Q: What does PBEsol give for the band of the In-Cl stretch of Cl bonded to In (one mode per cell) at the reacting site after the step HfCl4 → HfCl3* + Cl* on bare (110) facet of InAs (cell covering 1.6 square nanometres) (remark: not checked against measurements; the product may have lower forms)?
A: The infrared intensity I⊥ (per cell, field perpendicular to the surface plane) is 5.5 km/mol.

Task: estimate the r²SCAN+rVV10 result for a surface O atom (bonded to H and Si, and to Zn of the adsorbate; 0.1 Å below the adsorbate-free surface's top heavy atom) beside reacted ZnEt2 (split into C2H5Zn (on Ge and O) and C2H5 (on Si)) on Si0.5Ge0.5(100) with all dimers as OH–Si–Ge–H, alternating in orientation along the row (0.82 nm⁻² coverage) (remark: one random arrangement of the alloy; other products may be lower).
Answer: length of the O–H bond 0.97 Å, length of the O–Si bond 1.71 Å and d(O–Zn_ads) 2.22 Å

Q: What does HSE06 on r²SCAN geometries give for the 24 Zn atoms in amorphous oxide with a metal composition of In:Ga:Zn = 5:1:3 (defect-free, melt-quenched sample 5) (remark: such values missed their lab check; a learned potential made the glass)?
A: The overall mean magnitude of the ⁶⁷Zn NMR quadrupolar coupling C_Q is 20.7 MHz, the site-averaged magnitude of the ⁶⁷Zn NMR quadrupolar coupling C_Q (17 sites with 4 O in the first coordination shell) is 21.6 MHz and the site-averaged magnitude of the ⁶⁷Zn NMR quadrupolar coupling C_Q (7 sites with 5 O in the first coordination shell) is 18.6 MHz.

Task: estimate the G0W0@ωB97X-D3(BJ)//ωB97X-D3(BJ) result for gaseous SiMe2(NiPr2) (name: (diisopropylamido)dimethylsilicon) (remark: not checked against measurements).
Answer: binding energy of occupied level 1 counted down from the HOMO, degenerate levels counted once 6.5 eV, binding energy of occupied level 2 counted down from the HOMO, degenerate levels counted once 8.4 eV, binding energy of occupied level 3 counted down from the HOMO, degenerate levels counted once 9.1 eV, binding energy of occupied level 4 counted down from the HOMO, degenerate levels counted once 10.7 eV, binding energy of occupied level 5 counted down from the HOMO, degenerate levels counted once 10.9 eV and binding energy of occupied level 6 counted down from the HOMO, degenerate levels counted once 11.1 eV

Q: What does PBE0-D3(BJ)/SMD//B3LYP-D4 give for the Si-N cleavage reaction in the SiN_x wet etch by aqueous HF (model cluster Si(OH)3-NHSiH3) (associative pathway, 4 additional explicit waters, etchant concentration 1 mol/L) (remark: this method missed its lab check; the change with temperature is unreliable; ωB97M-V's Si-N barriers are far below those from measured etch rates)?
A: The log10 of the Eyring rate constant per bond (s⁻¹) at 80 °C and 1 M etchant is 3.0.

Q: What does rev-vdW-DF2 with HSE06 band edges give for a Pd-for-Al substitution in normal spinel magnesium aluminate (chemical potentials referenced to the elemental phases) (remark: not checked against measurements)?
A: The E_form (EF at midgap) is 7.76 eV and the energetically most favorable charge state, Fermi level halfway between VBM and CBM is 0.00 e.

Task: estimate the HSE06 on r²SCAN geometries result for a Ga atom (with a share of the trapped electrons; neighbours O at 1.90, 1.91, 2.07 and 2.12 Å; nearest metal Ga at 2.60 Å; 1.85 Å from the defect) at an O vacancy holding one H (charge -1; as H on metal; the missing O was bonded to 1 In and 2 Ga; nearest metals Ga at 1.8 Å, Ga at 2.0 Å, In at 2.4 Å, Ga at 2.8 Å and In at 3.1 Å) in amorphous In-Ga-O with In:Ga = 2:1 (remark: such values missed their lab check; a learned potential made the glass; it may ionize in a larger cell; metals trap two of the electrons, and in HSE06 such forms are almost never as stable as charge +1).
Answer: ⁷¹Ga quadrupolar coupling constant C_Q -22.1 MHz and asymmetry ηQ of the quadrupole coupling tensor 0.38

Q: What does r²SCAN on HSE06 geometries give for a missing O atom complexed with a S-for-O substitution in alpha-quartz silica (charge -1, spin 1/2, about C1 symmetry, nucleus: S with 2 Si at 2.07 to 2.15 Å, part of the defect, 2.15 Å from the atom with the most spin) (remark: a lower, rearranged state exists)?
A: The quadrupole coupling constant (QCC) eQV_zz/h for sulfur-33 is -20.2 MHz and the site spin magnetisation (Voronoi-cell integration) is 0.028 electrons.

Q: What does RPBE on r²SCAN geometries give for Be diffusing interstitially in vanadium nitride (VN) (P-6m2) (remark: not checked against measurements)?
A: The barrier to long-range 3D migration is 4.74 eV and the formation energy of the highest transition state for Be migration, referenced to bulk Be is 6.66 eV.

Q: What does r²SCAN on r²SCAN+rVV10 geometries give for an O atom (in C5HF6O2; bonded to C, and to Y of the surface; one of 2 alike) of reacted hexafluoroacetylacetone (enol) (split into C5HF6O2 (on Y) and H (on O)) on fluorinated bixbyite Y2O3(111) at a bridging F coverage of 3.1 nm⁻² (0.52 nm⁻² coverage) (remark: other products may be lower; less sure, as electrons probably drifted into a level that the hole pulls down)?
A: The final-state Bader charge of O, including the core-hole charge is -0.74 e and the change in adsorbate Bader electron population from the ground state to the core-hole state (overestimates electron transfer) is 0.20.

Q: What does LDA give for tin-doped ZrO2 in the polar Pca2_1 phase, Sn on 6.25% of cation sites (biaxially strained (0%) (111) film, one Zr30Sn2O64 special quasi-random supercell, monodomain state, direction 1 the long axis and direction 3 the polar axis, with P measured from fluorite) (remark: not checked against measurements)?
A: The elastic modulus C11 is 381 GPa, the elastic modulus C22 is 387 GPa, the elastic modulus C33 is 367 GPa, the elastic modulus C23 is 128 GPa, the elastic modulus C13 is 116 GPa and the elastic modulus C12 is 156 GPa.

Task: estimate the r²SCAN ΔSCF on r²SCAN+rVV10 geometries result for a Cl atom (in Cl3Zr; bonded to Zr; one of 2 alike) of the adsorbed product of the step O-H* + ZrCl4 → O-ZrCl3* + HCl on amorphous HfO2 surface at a coverage of 6.7 OH per nm² (0.84 nm⁻² coverage) (remark: its lab check passed, but had no case like this; one small patch, and a learned potential made the glass; the product may have lower forms).
Answer: Cl 2p3/2 core-level binding energy (CLBE, from the surface's pre-adsorption vacuum level, aligned to one measured peak) 203.04 eV

Task: estimate the r²SCAN+rVV10 result for the etch step *OH + *OH → *O + H2O(g) (H2O forming from OH and a neighbouring OH; once the site has reacted with 2 HF) on bare (010) surface of β-Ga2O3 (computational cell spanning 1.37 nm² in the surface plane) (remark: not checked against measurements; a higher saddle may lie on the way; the initial surface may have a lower form; the product is barely a minimum; the saddle covers only a later part of the step; the saddle covers only part of the step; the surface is metastable, as it has a lower form).
Answer: reverse activation energy relative to the adsorbed products 0.01 eV

Task: estimate the HSE06 ΔSCF on r²SCAN+rVV10 geometries result for an O atom (bonded to C, and to Zr of the surface; O-C 1.29 Å, O-surface Zr 2.16 Å) of intact adsorbed CoCp(CO)2 on pristine monoclinic ZrO2(-111) (0.75 nm⁻² coverage) (remark: not checked against measurements; less sure, as electrons probably drifted into a level that the hole pulls down).
Answer: core-level O 1s binding-energy shift (relative to O bonded to C in gaseous CoCp(CO)2) -3.07 eV

Q: What does LAK on r²SCAN geometries give for 2H-CdSe (P6₃mc) with Al substituting for 1.39% of the Cd, 2.4×10²⁰ cm⁻³ (neutral dopants in a periodic supercell, lattice constants fixed at the undoped r2SCAN+rVV10 values, without SOC) (remark: the same calculation in HSE06 missed its lab check)?
A: The Fermi energy EF above the valence-band maximum (VBM) is 2.196 eV, the increase in the optical gap ΔEg,opt is 0.817 eV, the electron optical mass is 0.270 m₀ and the unscreened free-carrier plasma energy is 1.12 eV.

Task: estimate the RPBE on r²SCAN geometries result for Li migration by the vacancy mechanism in RhAl (Pm-3m) (on Rh's site, paired with a vacancy of Rh) (remark: not checked against measurements).
Answer: solute–vacancy binding energy (positive = attractive) 0.06 eV

Q: What does HSE06 on r²SCAN geometries give for a Ga atom (bonded to 6 O at 1.92 to 2.26 Å) in amorphous oxide with a metal composition of In:Ga:Zn = 1:4:1 (defect-free, melt-quenched sample 8) (remark: such values missed their lab check; a learned potential made the glass)?
A: The ⁷¹Ga quadrupolar coupling constant C_Q is 21.1 MHz.

Task: estimate the HSE06 result for an Al substitutional complexed with an Al substitutional in diamond (carbon) (charge +1, spin 1/2, about Cs symmetry, nucleus: Al with 6 C at 1.86 to 2.30 Å and 1 Al at 2.19 Å, part of the defect, 1.94 Å from the atom with the most spin) (remark: the isotropic part lacks core polarization).
Answer: isotropic component of the aluminum-27 hyperfine interaction -72.9 MHz and axial part b of the aluminum-27 hyperfine interaction (A∥ = A_iso + 2b) 15.2 MHz

Task: estimate the LDA result for Li/Ti co-doped rocksalt GaN with 8.33% Li and 16.7% Ti on the cation sites (relaxed lattice parameters and positions (zero stress), one Ga36Ti8Li4N48 SQS, no configurational averaging) (remark: the same calculation in HSE06 missed its lab check).
Answer: calculated electronic band gap (counting any defect levels) 1.2 eV

Q: What does r2SCAN give for a Cr-for-Nb substitution in niobium diboride (NbB2) (P6/mmm) (remark: not checked against measurements; the ideal crystal is unstable in this method)?
A: The solution energy of Cr relative to bulk Cr and bulk Nb is 1.25 eV.

Task: estimate the rev-vdW-DF2 result for Si on W's site beside a vacancy of Se in free-standing monolayer 2H-WSe2.
Answer: ground-state charge for electron chemical potential at midgap 0.00 e

Q: What does r2SCAN give for in-plane P diffusion at the Cu(111)/TiN(111) coincidence interface (N-terminated TiN) (4:3 coincidence cell, rotation angle 30°, TiN strained by -2.4% and -2.4%) (remark: this method missed its lab check; an idealized interface)?
A: The migration energy of the substitutional phosphorus–copper vacancy complex along [-101] is 1.47 eV, the migration energy of the substitutional phosphorus–copper vacancy complex along [1-21] is 1.47 eV, the migration activation energy Em of interstitial(cy) P parallel to [-101] is 0.59 eV and the migration activation energy Em of interstitial(cy) P parallel to [1-21] is 0.59 eV.

Q: What does HSE06 ΔSCF on r²SCAN geometries give for a metal with a share of the trapped electrons at an O vacancy holding one H (charge -1; with two electrons trapped on metals) in amorphous Ga-Zn oxide (Ga:Zn = 1:2) (remark: not checked against measurements; a learned potential made the glass; without the cell's charged background, about 0.2 eV higher per unit of positive charge; some sites may ionize in a larger cell; some sites include a lasting rearrangement of the glass; most sites are probably less stable than at charge +1)?
A: The Zn 2p BE shift vs. the defect-free film's Zn mean (average of the 3 sites with 2 O as bonded neighbors) is 0.11 eV and the Zn 2p BE shift vs. the defect-free film's Zn mean (average of the 21 sites with 3 O as bonded neighbors) is -0.22 eV.

Q: What does r2SCAN give for Ru on In's site in bixbyite In2O3 (Ia-3) (on the In site with 6 O neighbours at a mean 2.18 Å, net spin 3 μB at charge +2 and 2 μB at charge +1) (remark: the host also self-traps holes; such barriers missed their lab check, and real ones can be far lower)?
A: The Eb,p (classical, CC diagram, q = +1 before capture) is 0.06 eV and the Marcus hole-capture barrier, q = +1 is 0.05 eV.